First-principles data

Task: estimate the band alignment (HSE06, as a correction to r²SCAN+rVV10) result for a (100)-oriented aluminum nitride surface in Fm-3m (atoms: as cut, against: Si).
Answer: barrier for electrons from silicon by HSE06 5.88 eV, barrier for holes from silicon by HSE06 -0.85 eV and limiting barrier from silicon by HSE06 -0.85 eV

Task: estimate the band alignment (HSE06, as a correction to r²SCAN+rVV10) result for the (010) facet of niobium vanadium oxide (Nb5V7O30) in P2 (against: Si).
Answer: barrier for electrons from silicon by HSE06 -2.38 eV, barrier for holes from silicon by HSE06 4.19 eV and limiting barrier from silicon by HSE06 -2.38 eV

Task: estimate the band alignment (HSE06, as a correction to r²SCAN+rVV10) result for the (001) surface of GaTi2VO8 in Cmce (against: Si).
Answer: barrier for electrons from silicon by HSE06 -1.59 eV, barrier for holes from silicon by HSE06 2.88 eV and limiting barrier from silicon by HSE06 -1.59 eV

Task: estimate the band alignment (HSE06, as a correction to r²SCAN+rVV10) result for the (100) facet of hafnium titanium tin oxide (Hf2TiSnO8) in P2 (against: Si) (remark: about 0.3 eV less on a face of like energy).
Answer: barrier for electrons from silicon by HSE06 0.40 eV and limiting barrier from silicon by HSE06 0.40 eV